- In6Sn (space group C2/m), (100) surface, 11.2 Å film: DFT-PBEsol average DOS within approximately ±0.2 eV of the Fermi level 0.580 states/eV per atom
- AgCoNiAl3(11-20) surface (space group P3m1), 8.4 Å film: DFT-r2SCAN average DOS within approximately ±0.2 eV of the Fermi level 0.575 states/eV per atom
- WMoSi4 (space group C2/m): DFT-PBE average DOS within approximately ±0.2 eV of the Fermi level 0.088 states/eV per atom, VRH shear modulus G 184.6 GPa, modulus of elasticity (Hill average) 429.2 GPa
- InBP2 (space group R3m): DFT-PBEsol average DOS within approximately ±0.2 eV of the Fermi level 0.098 states/eV per atom
- NiTe, (10-10) film, about 10 Å thick, with S for the outermost Te: DFT-PBEsol average DOS within approximately ±0.2 eV of the Fermi level 0.658 states/eV per atom
- TiH2, (110) film, about 8 Å thick, with Lu for the outermost Ti: revPBE average DOS within approximately ±0.2 eV of the Fermi level 0.441 states/eV per atom
- FeB-type TiSi(001) surface, 10.0 Å film: DFT (LDA) average DOS within approximately ±0.2 eV of the Fermi level 0.892 states/eV per atom
- HfMoP(10-10) surface (space group P-62m), 17.8 Å film: DFT-PBEsol average DOS within approximately ±0.2 eV of the Fermi level 0.482 states/eV per atom